{"compound": "low-density non-crystalline InGaZnO4 (mass density 5.53 g/cm³)", "system": "O atom (bonded to 1 In, 2 Ga and 1 Zn at 1.90 to 2.31 Å), quenched structure 2, no defects", "method": "HSE06 on r2SCAN geometries", "remark": "such values missed their lab check; a learned potential made the glass", "quadrupole coupling C_Q of ¹⁷O [MHz]": 2.81}
{"compound": "Ga2O3 in the amorphous state", "system": "O atom (bonded to 4 Ga at 1.92 to 2.24 Å), quenched structure 2, no defects", "method": "HSE06 on r2SCAN geometries", "remark": "such values missed their lab check; a learned potential made the glass", "quadrupole coupling C_Q of ¹⁷O [MHz]": -2.76}
{"compound": "amorphous indium gallium zinc oxide with an atomic ratio of In:Ga:Zn = 3:1:1", "system": "O atom (bonded to 2 In, 1 Ga and 1 Zn; 3.16 Å from the defect) at interstitial H (charge -1; as a hydroxyl; nearest metals Zn at 2.5 Å, Ga at 2.5 Å, Zn at 2.5 Å, In at 2.6 Å and In at 2.8 Å)", "method": "HSE06 on r2SCAN geometries", "remark": "such values missed their lab check; a learned potential made the glass; it may ionize in a larger cell; metals trap two of the electrons, and in HSE06 such forms are almost never as stable as charge +1; includes a lasting rearrangement of the glass", "quadrupole coupling C_Q of ¹⁷O [MHz]": 1.63}
{"compound": "amorphous indium gallium zinc oxide with an atomic ratio of In:Ga:Zn = 2:1:2", "system": "O atom (bonded to 2 In, 1 Ga and 1 Zn; 2.91 Å from the defect) at interstitial H (charge -1; as a hydroxyl; nearest metals Ga at 2.3 Å, In at 2.4 Å, In at 2.6 Å, Zn at 2.7 Å and In at 2.9 Å)", "method": "r²SCAN", "remark": "such values missed their lab check; a learned potential made the glass; metals trap two of the electrons, and in HSE06 such forms are almost never as stable as charge +1", "quadrupole coupling C_Q of ¹⁷O [MHz]": 1.19, "field-gradient asymmetry η": 0.80}
{"compound": "amorphous In-Ga-O with In:Ga = 1:1", "system": "O atom (bonded to 4 In; 2.84 Å from the defect) at an O vacancy holding two H (charge 0; as two H on metals; the missing O was bonded to 1 In and 2 Ga; nearest metals Ga at 1.8 Å, In at 2.1 Å, Ga at 2.9 Å, Ga at 3.0 Å and Ga at 3.3 Å)", "method": "r²SCAN", "remark": "such values missed their lab check; a learned potential made the glass; includes a lasting rearrangement of the glass", "quadrupole coupling C_Q of ¹⁷O [MHz]": 1.84, "field-gradient asymmetry η": 0.19}
{"compound": "amorphous In-Ga-Zn oxide (In:Ga:Zn = 2:1:1)", "system": "O atom (bonded to 2 In and 2 Zn; 2.49 Å from the defect) at an O vacancy holding one H (charge -1; as H on metal; the missing O was bonded to 1 In, 1 Ga and 2 Zn; nearest metals In at 1.8 Å, Zn at 2.0 Å, Zn at 2.3 Å, Ga at 2.7 Å and Ga at 3.5 Å)", "method": "LAK on r2SCAN geometries", "remark": "such values missed their lab check; a learned potential made the glass; it may ionize in a larger cell; metals trap two of the electrons, and in HSE06 such forms are almost never as stable as charge +1", "quadrupole coupling C_Q of ¹⁷O [MHz]": -1.50}
{"compound": "amorphous indium gallium zinc oxide with an atomic ratio of In:Ga:Zn = 1:3:6", "system": "O atom (bonded to 1 Ga and 2 Zn at 1.83 to 1.94 Å), quenched structure 3, no defects", "method": "r²SCAN", "remark": "such values missed their lab check; a learned potential made the glass", "quadrupole coupling C_Q of ¹⁷O [MHz]": 5.31, "field-gradient asymmetry η": 0.18}
{"compound": "amorphous indium gallium zinc oxide with an atomic ratio of In:Ga:Zn = 3:1:2", "system": "O atom (bonded to 3 In and 1 Zn; 3.78 Å from the defect) at an O vacancy (charge 0; the missing O was bonded to 3 In and 1 Zn; nearest metals Zn at 1.6 Å, In at 1.9 Å, In at 2.5 Å, In at 2.9 Å and In at 3.1 Å)", "method": "LAK on r2SCAN geometries", "remark": "such values missed their lab check; a learned potential made the glass; it may ionize in a larger cell", "quadrupole coupling C_Q of ¹⁷O [MHz]": 1.24}
{"compound": "amorphous In-Ga-Zn oxide (In:Ga:Zn = 1:4:1)", "system": "O atom (bonded to 2 Ga and 1 Zn; 2.90 Å from the defect) at interstitial H (charge +1; as a hydroxyl; nearest metals Ga at 2.4 Å, Ga at 2.6 Å, In at 2.6 Å, Ga at 2.8 Å and Ga at 2.9 Å)", "method": "LAK on r2SCAN geometries", "remark": "such values missed their lab check; a learned potential made the glass; includes a lasting rearrangement of the glass", "quadrupole coupling C_Q of ¹⁷O [MHz]": 4.37}
{"compound": "amorphous indium gallium zinc oxide with an atomic ratio of In:Ga:Zn = 1:1:4", "system": "O atom (bonded to 2 In and 2 Zn at 1.94 to 2.63 Å), quenched structure 2, no defects", "method": "LAK on r2SCAN geometries", "remark": "such values missed their lab check; a learned potential made the glass", "quadrupole coupling C_Q of ¹⁷O [MHz]": 3.57}
{"compound": "amorphous Ga-Zn oxide (Ga:Zn = 5:1)", "system": "O atom (bonded to 3 Ga at 1.86 to 1.90 Å) (the 2nd highest in coupling of 3 such), defect-free, quenched sample 2", "method": "HSE06 on r2SCAN geometries", "remark": "such values missed their lab check; a learned potential made the glass", "quadrupole coupling C_Q of ¹⁷O [MHz]": 5.44}
{"compound": "amorphous In-Ga-O with In:Ga = 1:2", "system": "O atom (neighbours Ga at 1.89 Å (which has 5 O), Ga at 1.93 Å (5 O), In at 2.05 Å (4 O); 3.0 Å from the defect) at an O vacancy holding two H (charge 0; as two H on metals; the missing O was bonded to 1 In and 2 Ga; nearest metals Ga at 1.9 Å, In at 2.4 Å, In at 3.1 Å, Ga at 3.3 Å and Ga at 3.4 Å)", "method": "HSE06 on r2SCAN geometries", "remark": "such values missed their lab check; a learned potential made the glass; includes a lasting rearrangement of the glass", "quadrupole coupling C_Q of ¹⁷O [MHz]": 3.33, "field-gradient asymmetry η": 0.40}
{"compound": "amorphous In-Ga-O with In:Ga = 2:1", "system": "O atom (bonded to 2 In and 1 Ga at 1.85 to 2.15 Å) (the lower in coupling of 2 such), quenched structure 2, no defects", "method": "r²SCAN", "remark": "such values missed their lab check; a learned potential made the glass", "quadrupole coupling C_Q of ¹⁷O [MHz]": 4.37, "field-gradient asymmetry η": 0.18}
{"compound": "amorphous In-Ga-Zn oxide (In:Ga:Zn = 1:1:2)", "system": "O atom (bonded to 2 Ga and 1 Zn at 1.84 to 1.95 Å), defect-free, quenched sample 2", "method": "LAK on r2SCAN geometries", "remark": "such values missed their lab check; a learned potential made the glass", "quadrupole coupling C_Q of ¹⁷O [MHz]": 4.52}
{"compound": "amorphous In-Zn-O with In:Zn = 1:3", "system": "O atom (bonded to 4 Zn at 1.94 to 2.28 Å), quenched structure 4, no defects", "method": "r2SCAN with semicore states", "remark": "such values missed their lab check; a learned potential made the glass", "quadrupole coupling C_Q of ¹⁷O [MHz]": 3.47}
{"compound": "amorphous In-Ga-Zn oxide (In:Ga:Zn = 1:2:1)", "system": "O atom (bonded to 3 Ga; 3.50 Å from the defect) at an O vacancy (charge +2; the missing O was bonded to 2 Ga and 1 Zn; nearest metals Zn at 2.2 Å, Ga at 2.3 Å, Ga at 2.6 Å, Zn at 3.3 Å and Zn at 3.5 Å)", "method": "LAK on r2SCAN geometries", "remark": "such values missed their lab check; a learned potential made the glass", "quadrupole coupling C_Q of ¹⁷O [MHz]": 5.72}